Calculated properties

When marcasite-type OsP2 is calculated with r2SCAN, the rms displacement along one axis at 0 K (Os) is 0.024 Å and the rms displacement along one axis at 0 K (P) is 0.040 Å.
When Ag2MgFeF7 (silver magnesium iron fluoride) in Imma is calculated with r2SCAN+U and HSE06, the strongest infrared line is 509 cm-1, the strongest infrared line's intensity is 538 km/mol, the total infrared intensity is 2964 km/mol and the highest polar longitudinal frequency is 601 cm-1.
We ran r2SCAN+SOC on n-type carriers in WO(P2O7) in Pnma and found that its highest power factor over relaxation time (300 K) is 31 ×10¹⁰ W/(m K² s), its highest power factor over relaxation time (600 K) is 44 ×10¹⁰ W/(m K² s) and its highest power factor over relaxation time (900 K) is 50 ×10¹⁰ W/(m K² s).
When RbSb(SO4)F2 in Pna21 is calculated with r2SCAN, the electronic permittivity is 2.66, the ionic permittivity is 8.43, the refractive index is 1.63, the birefringence is 0.099, the reflectance below the gap is 0.057 and the electronic polarisability is 12.3 Å³ per formula unit.